Simulation summary

When a Zn atom (bonded to 4 O; 3.21 Å from the defect) at interstitial H (charge -1; as H on metal; nearest metals Zn at 1.6 Å, Zn at 1.7 Å, Zn at 3.2 Å, Zn at 3.2 Å and Zn at 3.2 Å) in amorphous In-Zn oxide (In:Zn = 1:2) is calculated with HSE06 on r2SCAN geometries (remark: such values missed their lab check; a learned potential made the glass; usually not the lowest form at this charge), the C_Q (e²qQ/h) of ⁶⁷Zn is 18.1 MHz.